Calculated properties

At the r2SCAN meta-GGA level, rhombohedral K2AuF in R-3m shows a hole effective mass (harmonic mean over directions) of 1.623 m0.
According to TASK, orthorhombic ordered KCuS0.5Se0.5 in Amm2 (remark: doubtful) has a hole effective mass (harmonic mean over directions) of 0.671 m0.
According to HSE06 hybrid DFT, cubic CsRbSe in F-43m (remark: doubtful) has a hole effective mass (harmonic mean over directions) of 2.224 m0.
According to GGA-PBEsol, Ba2Mg2P2O in I4/mmm (remark: doubtful) has a hole effective mass (harmonic mean over directions) of 0.495 m0.
At the GGA-PBEsol level, monoclinic SnCdS2 in C2 shows a hole effective mass (harmonic mean over directions) of 0.384 m0, a G_VRH of 13.30 GPa, a Young's modulus (Voigt–Reuss–Hill average) of 34.88 GPa, a Poisson's ratio (Voigt–Reuss–Hill average) of 0.311 and a longitudinal sound velocity vl (polycrystalline) of 3.060 km s⁻¹.
At the rMGGAC level, MgGeN2 in P3m1 (remark: doubtful) shows a hole effective mass (harmonic mean over directions) of 0.766 m0.
According to r2SCAN meta-GGA, Pb3SnSe2S2 in C2/m (remark: doubtful) has a hole effective mass (harmonic mean over directions) of 0.110 m0.
According to AK13, tetragonal In2GaAl3P6 in P-4m2 has a hole effective mass (harmonic mean over directions) of 0.402 m0.
According to rMS-RPBEl, CaLi4P2 in R-3m has a hole effective mass (harmonic mean over directions) of 0.448 m0.
According to r²SCAN+D3(BJ), monoclinic Y3BiS4Se2 in Pm (remark: doubtful) has a hole effective mass (harmonic mean over directions) of 1.927 m0.
According to r2SCAN meta-GGA, monoclinic Mg2CdC3N6 in C2/m has a hole effective mass (harmonic mean over directions) of 1.054 m0, a G_VRH of 30.30 GPa, a Young's modulus (Voigt–Reuss–Hill average) of 82.88 GPa, a maximum zone-centre phonon frequency ω_max of the modelled cell of 2138 1/cm, an excess enthalpy over a mechanical mixture of R-3m MgCN2 and R-3m CdCN2 of 5.760 meV atom⁻¹ and a Poisson's ratio (Voigt–Reuss–Hill average) of 0.368.
At the r²SCAN+D3(BJ) level, trigonal LiRhS2 in P-3m1 shows a hole effective mass (harmonic mean over directions) of 1.202 m0.
According to r2SCAN meta-GGA, monoclinic Bi2InTe4Cl in C2/m (remark: doubtful) has a hole effective mass (harmonic mean over directions) of 0.405 m0.
At the GGA-PBEsol level, ScGe2NbO6 in Amm2 shows a hole effective mass (harmonic mean over directions) of 0.807 m0, a G_VRH of 32.27 GPa, a Young's modulus (Voigt–Reuss–Hill average) of 87.00 GPa, a Poisson's ratio (Voigt–Reuss–Hill average) of 0.348 and a longitudinal sound velocity vl (polycrystalline) of 5.419 km s⁻¹.
According to WC, LiYSe2 in R3m has a hole effective mass (harmonic mean over directions) of 0.472 m0.
At the GGA-PBEsol level, monoclinic BeAu2I3Br in Cm shows a hole effective mass (harmonic mean over directions) of 0.341 m0.
At the r²SCAN+rVV10 level, tetragonal magnesium molybdate (MgMoO4) in I4_1/amd (remark: doubtful) shows a hole effective mass (harmonic mean over directions) of 4.237 m0.
According to DFT-LDA, rhombohedral ordered CsTa0.5Nb0.5O3 in R3m has a hole effective mass (harmonic mean over directions) of 1.417 m0.
According to GGA-PBEsol, trigonal ordered K0.5Na0.5ZnAs in P-3m1 has a hole effective mass (harmonic mean over directions) of 0.088 m0, a G_VRH of 25.72 GPa, a Young's modulus (Voigt–Reuss–Hill average) of 62.73 GPa, an elastic tensor component C11 of 122.5 GPa and an elastic tensor component C12 of 38.64 GPa.
At the TASK level, Li2ZrGeN2O2 in Pmm2 (remark: doubtful) shows a hole effective mass (harmonic mean over directions) of 0.815 m0.
According to GGA-PBEsol, trigonal Tl3ClBr2 in P-3m1 (remark: doubtful) has a hole effective mass (harmonic mean over directions) of 0.369 m0.
At the HLE16 level, monoclinic Ca6Se3TeS2 in C2/m shows a hole effective mass (harmonic mean over directions) of 0.662 m0.
At the DFT-LDA level, orthorhombic Sr2OIBr in Ima2 (remark: doubtful) shows a hole effective mass (harmonic mean over directions) of 1.019 m0.
At the GGA-PBEsol level, monoclinic Rb2Zn2OSe2 in C2/m shows a hole effective mass (harmonic mean over directions) of 0.572 m0, a G_VRH of 18.55 GPa, a Young's modulus (Voigt–Reuss–Hill average) of 46.31 GPa, a maximum zone-centre phonon frequency ω_max of the modelled cell of 636.3 1/cm, a Poisson's ratio (Voigt–Reuss–Hill average) of 0.248 and a longitudinal sound velocity vl (polycrystalline) of 3.391 km s⁻¹.
According to EV93, TlCuAgInCl6 in R3 (remark: doubtful) has a hole effective mass (harmonic mean over directions) of 3.111 m0.
At the rVV10 level, monoclinic Mo3TeS2Se3 in Cm shows a hole effective mass (harmonic mean over directions) of 1.025 m0, a G_VRH of 25.31 GPa, a Young's modulus (Voigt–Reuss–Hill average) of 64.80 GPa, a maximum zone-centre phonon frequency ω_max of the modelled cell of 390.8 1/cm, an excess enthalpy over a mechanical mixture of Cm MoSSe and Cm MoTeSe of 0.730 meV atom⁻¹ and a Poisson's ratio (Voigt–Reuss–Hill average) of 0.280.
At the r2SCAN meta-GGA level, monoclinic Ba2Bi2O2S3 in C2/m (remark: doubtful) shows a hole effective mass (harmonic mean over directions) of 0.779 m0.
According to r²SCAN+D3(BJ), rhombohedral Ba3Zn3AsP2H3 in R3 has a hole effective mass (harmonic mean over directions) of 1.112 m0.
At the GGA-PBEsol level, rhombohedral ordered K0.5Na0.5SrBr3 in R3 shows a hole effective mass (harmonic mean over directions) of 1.176 m0, a G_VRH of 6.08 GPa, a Young's modulus (Voigt–Reuss–Hill average) of 16.45 GPa, an elastic tensor component C11 of 27.14 GPa and an elastic tensor component C12 of 16.34 GPa.
According to GGA-PBEsol, triclinic BiSb3Ge2O10 in P1 has a hole effective mass (harmonic mean over directions) of 2.288 m0, a G_VRH of 32.83 GPa, a Young's modulus (Voigt–Reuss–Hill average) of 83.75 GPa, a maximum zone-centre phonon frequency ω_max of the modelled cell of 842.6 1/cm, a Poisson's ratio (Voigt–Reuss–Hill average) of 0.276 and a longitudinal sound velocity vl (polycrystalline) of 4.092 km s⁻¹.
At the DFT-LDA level, trigonal ordered AlAs0.25Sb0.75 in P3m1 shows a hole effective mass (harmonic mean over directions) of 0.231 m0, a G_VRH of 33.05 GPa, a Young's modulus (Voigt–Reuss–Hill average) of 83.67 GPa, an elastic tensor component C11 of 107.8 GPa and an elastic tensor component C12 of 39.18 GPa.
At the GGA-PBEsol level, cubic TiAuGa in F-43m (remark: doubtful) shows a hole effective mass (harmonic mean over directions) of 0.927 m0.